Simulation summary

We ran r²SCAN on the (11-20) surface of yttrium carbide (Y3C2) in #164 (5.4 Å film) and found that its mean nearest-neighbour distance is 2.311 Å, its height difference between the highest and lowest nuclei in the film is 3.544 Å and its minimum nearest-neighbour distance is 2.237 Å.
We ran r²SCAN on the (010) surface of CdHg4SeTe4 in Imm2 (4.6 Å film) and found that its mean nearest-neighbour distance is 2.718 Å, its height difference between the highest and lowest nuclei in the film is 2.985 Å and its minimum nearest-neighbour distance is 2.593 Å.
We ran GGA-PBEsol on a tin monosulfide(110) slab in #129 (8.8 Å film) and found that its mean nearest-neighbour distance is 2.662 Å, its height difference between the highest and lowest nuclei in the film is 5.561 Å and its minimum nearest-neighbour distance is 2.608 Å.
When the (100) surface of ZrTaAg intermetallic in #129 (8.5 Å film) is calculated with r²SCAN, the mean nearest-neighbour distance is 2.820 Å, the height difference between the highest and lowest nuclei in the film is 7.028 Å and the minimum nearest-neighbour distance is 2.700 Å.
When the (101) surface of Ta5W4Zn in P4/mmm (9.5 Å film) is calculated with r²SCAN, the mean nearest-neighbour distance is 2.691 Å, the height difference between the highest and lowest nuclei in the film is 8.479 Å and the minimum nearest-neighbour distance is 2.554 Å.
We ran GGA-PBEsol on the (100) surface of lead tin selenide (PbSnSe2) in #129 (6.5 Å film) and found that its mean nearest-neighbour distance is 2.710 Å, its height difference between the highest and lowest nuclei in the film is 4.166 Å and its minimum nearest-neighbour distance is 2.556 Å.
We ran GGA-PBEsol on a (111)-cut slab of rubidium zirconium bromide (Rb2ZrBr6) (about 12 Å thick (on the ordered crystal's own axes), with K for the outermost Rb) and found that its mean nearest-neighbour distance is 2.819 Å, its vertical height h between the lowest and highest atoms is 9.166 Å and its shortest interatomic distance between a substituted site and the remainder of the film is 3.337 Å.
We ran r²SCAN on a palladium(II) selenide(11-20) slab in #160 (5.3 Å film) and found that its mean nearest-neighbour distance is 2.515 Å, its height difference between the highest and lowest nuclei in the film is 3.745 Å and its minimum nearest-neighbour distance is 2.503 Å.